First-principles data

The band of the O-H stretch of weakly hydrogen-bonded OH bonded to Si (2 modes per cell) at the reacting site before the step O-SiMe3* + [AlMe2(OiPr)]2 → O-Al2Me3(OiPr)2* + SiMe4 (earlier: SiMe3(NMe2) binds at O-H and loses NMe2 as HNMe2) on hydroxylated α-cristobalite SiO2(101) (single silanols, 4.9 OH/nm²) (computational cell 1.6 nm² in area) was studied in r²SCAN+rVV10 (remark: such values missed their lab check in r2SCAN+rVV10), where its harmonic wavenumber of the band's lowest mode equals 3742 cm-1 and its harmonic wavenumber of the band's highest mode equals 3760 cm-1.